compound  space group  case  functional  remark  result
reaction MoO(acac)2(OH)* → MoO(acac)2* + OH* on Mo(111)  -  acac: acetylacetonate  rev-vdW-DF2  close to its periodic image, so may depend on the cell's size  Mo-O bond length in the transition state (breaking bond) 2.91 Å; ν‡ (magnitude of the imaginary frequency, fixed slab) 122 1/cm; Q_ads^TS (Bader, net) -4.18 e; zero-point energy contribution to the forward activation barrier -0.05 eV
N substituting for O, with H added, near the a-Al2O3/a-In3GaZn2O8 interface  -  d_int = 2.4 Å (in a-In3GaZn2O8, from interface #1)  DFT-r2SCAN  one site in one model; includes a wider rearrangement of the stack; its depth differs with its charge; the passivant doesn't stay bonded at the defect; not checked against measurements  binding energy (positive if bound) relative to interstitial H 5.3 Å into the amorphous In3GaZn2O8, Fermi level at the VBM of amorphous In3GaZn2O8 -1.68 eV; E_bind (> 0 if bound) relative to interstitial H 5.3 Å into amorphous In3GaZn2O8, EF at mid-gap (a-In3GaZn2O8) -1.31 eV
zinc-blende boron nitride  -  carbon substituting for nitrogen next to carbon substituting for nitrogen, -1 charge state, S = 1/2, near-C2v symmetry  DFT-HSE06  -  spin population summed over all B atoms 0.28 electrons; spin population summed over all C atoms 0.50 electrons; spin population summed over all N atoms 0.22 electrons
α-cristobalite SiO2(101) with 4.9 single silanols per nm²  -  C atom (in C9H17N2O3Ti; bonded to H, O and 2 C; one of 2 alike) of the adsorbed product of the step O-Ti(C5H5)(NMe2)2* + O3 → O-Ti(NMe2)2(C5H5O3)* (earlier: TiCp(NMe2)3 binds at O-H and loses NMe2 as HNMe2), coverage 0.61 per nm²  HSE06 ΔSCF on r2SCAN+rVV10 geometries  its lab check passed, but had no case like this; the product may have lower forms  C 1s core-level binding energy (CLBE, from the surface's pre-adsorption vacuum level, aligned to one measured peak) 292.11 eV
sapphire (aluminium oxide)  -  chlorine substituting for oxygen next to gallium substituting for aluminum, charge +2, spin 1/2, about C1 symmetry, nucleus: Al with 6 O at 1.83 to 1.98 Å, 1.94 Å from the atom with the most spin  DD-PBE0 on HSE06 geometries  the sign means little, as η is near 1  ²⁷Al quadrupolar coupling constant 3.08 MHz
Al2Y  Fd-3m  single additional Y atom, on an Al site, having kicked out the Al atom  PBEsol + defect scattering theory  not checked against measurements; less reliable, as a host atom has left its site  residual resistivity increase per at.% of defects, dilute limit 70.9 μΩ cm per at.%
GaN(0001) with a 3:4 F:top-layer Ga ratio, after substitution of 5.7 N nm⁻² by 3 F apiece  -  1.05 nm^2 surface supercell  r2SCAN+rVV10  a rebuilt layer, which a real surface needn't reach; from a provisional projection; the polar slab has an unscreened field  initial average ICOHP of the back bonds to fluorine and nitrogen left intact by the modification, for surface gallium that binds 1 of the introduced fluorine atoms -5.64 eV; average ICOHP of intact back bonds to F and N after modification, for surface Ga bonded to 1 added F -6.04 eV
ditantalum nitride  P-31m  carbon interstitial migration, C replacing N by kick-out at equilibrium, rate-limiting saddle for (001) in-plane diffusion, C first shell 4 Ta  DFT-r2SCAN  -  QTAIM atomic charge q(C) -1.63 e; QTAIM atomic basin volume of C 11.1 Å^3